Simulation summary

At the r²SCAN level, an O atom (bonded to 2 In and 1 Ga; 3.18 Å from the defect) at an O vacancy holding one H (charge +1; as H on metal; the missing O was bonded to 1 In and 2 Ga; nearest metals Ga at 2.0 Å, In at 2.1 Å, Ga at 3.0 Å, Ga at 3.1 Å and Ga at 3.6 Å) in amorphous oxide of In and Ga in the atomic ratio 1:5 (remark: such values missed their lab check; a learned potential made the glass) shows a ¹⁷O QCC (C_Q) of -3.80 MHz and an electric field gradient asymmetry parameter of 0.29.